Computed values

Crystal & Space group & Theory & Calculated E$_{gap}$ [eV] \\
\hline
CuVSi$_{2}$ & No. 129 & r2SCAN & 0.00 \\
W$_{7}$Ag$_{26}$O$_{34}$ & No. 3 & HSE06 & 1.46 \\
CaCd7Al4As4S8 & Cm & HSE06 & 1.65 \\
BaInReO6 & P-31c & r2SCANh & 2.72 \\
Al$_{3}$C$_{2}$ & No. 147 & r2SCAN & 0.00 \\
Cu$_{5}$O$_{4}$ & No. 2 & HSE06 & 1.80 \\
Hf$_{3}$PbO$_{8}$ & No. 111 & HSE06 & 3.37 \\
eta-Ta$_{2}$N$_{3}$ & No. 62 & r2SCAN & 0.00 \\
Cu$_{3}$Ca$_{4}$S$_{5}$ & No. 194 & r2SCAN & 0.00 \\
Mo$_{2}$YN$_{3}$ & No. 63 & r2SCAN & 0.00 \\
Fe$_{5}$GeSi$_{4}$ & No. 19 & r2SCAN & 0.00 \\
MgCo2MnO4 & Pm & r2SCAN+U & 1.08 \\